[PET-OMat-S (machine-learned potential)] Nb3VB4 [Pm] (remark: without LO-TO splitting): highest-frequency Γ mode without LO–TO splitting = 654 1/cm
[DFT-r2SCAN] Cs2AgScCl6 [Fm-3m] (remark: without LO-TO splitting): highest-frequency Γ mode without LO–TO splitting = 296 1/cm